Ca4IrCu intermetallic (C2/c), (001) face, t_film = 10.6 Å
functional: optB88-vdW
remark: doubtful: it includes the strain energy of another functional's geometry
surface energy: 0.81 J/m2

TaRh3 (R-3m), (0001) surface, 11.0 Å film
functional: r2SCAN meta-GGA
surface energy: 2.53 J/m2

Rb2PdH4 (I4/mmm), (100) surface, 9.0 Å film
functional: PET-OMAD-S (machine-learned potential)
surface energy: 0.23 J/m2

Mg2ScZn (I4/mmm), (100) surface, 4.5 Å film
functional: r2SCAN meta-GGA
surface energy: 1.08 J/m2